First-principles data

formula  symmetry  functional  ΔHf [eV/atom]
W₄ReSi₁₀  Immm, No. 71  r2SCAN meta-GGA  -0.30
RhCdSn  P4/nmm  r2SCAN meta-GGA  -0.30
Pr₂NiZn  P2₁/m, No. 11  r2SCAN meta-GGA  -0.26
NaBiSe₂  Fd-3m, No. 227  r²SCAN+rVV10  -0.86
NaSr₄GdYAl(BO₃)₆  P1, No. 1  r2SCAN meta-GGA  -3.09
Fe4GaBi  P-62m  r2SCAN meta-GGA  0.12
Ca3GeSe2S2  P21  r²SCAN+rVV10  -1.85
Y4AlN3  P63/mmc  r²SCAN+rVV10  -1.57
Na₃Ti₁₄N₁₈  P-31m, No. 162  r2SCAN meta-GGA  -1.64
SrMoS₄  C2/m, No. 12  vdW-DF3-opt2  -1.01
Li9B6As  P63/mcm  r²SCAN+rVV10  -0.32
Pa5Co22Sn3  P3m1  r2SCAN meta-GGA  -0.08
Ba₃ZnNb₃₂O₅₆  Pm, No. 6  r2SCAN meta-GGA  -2.71
KIr₃B₂  P-3c1, No. 165  r²SCAN+rVV10  0.20
PbHg₁₀TcTe₄S₈  P1, No. 1  r²SCAN+rVV10  -0.13
T′-phase lanthanum cuprate  -  r2SCAN meta-GGA  -2.87
NiPdP₄  P-1, No. 2  r²SCAN+D4  -0.46
PbHg₃S₄  I-42m, No. 121  r2SCAN meta-GGA  -0.25
Sr3SnNb8O24  P-1  r2SCAN meta-GGA  -2.98
Ti₅Os₂O₂  P4/mmm, No. 123  r2SCAN meta-GGA  -1.57
Fe₂Ge  P-3m1, No. 164  r2SCAN meta-GGA  -0.04
MnRuGa₂  Fm-3m, No. 225  r2SCAN meta-GGA  -0.28
K18Ni10Sn11O40  P1  r²SCAN+U  -1.69
Er₅OsGe₃  P6₃/mcm, No. 193  r2SCAN meta-GGA  -0.69
Hg3GeP2Se2  P-4m2  r2SCAN meta-GGA  -0.07
Pa₄Re₇Ge₆  Im-3m, No. 229  r2SCAN meta-GGA  -0.43
Hf₂Sn₂N  P-3m1, No. 164  r2SCAN meta-GGA  -0.77
BiCu₂₃GaAs₇S₃₂  Cm, No. 8  r²SCANh  -0.31
Na₂Zn₇Sn₂As₈  P-4m2, No. 115  r²SCAN+rVV10  -0.32
Ba₇O₅(O₂)₂  P-1, No. 2  r2SCAN meta-GGA  -2.50
Sr8O7  Fm-3m  r²SCAN+rVV10  -2.78
BeTh₄Zr₂Cl₁₂  P-1, No. 2  r²SCAN+rVV10  -1.99